Within r²SCAN, Li2TiN2 (space group P-3m1) is found to have a formation enthalpy of -1.23 eV atom⁻¹.

Within PBEsol, orthorhombic Ti₆NbAl₅ (space group No. 65) is found to have a formation enthalpy of -0.33 eV atom⁻¹.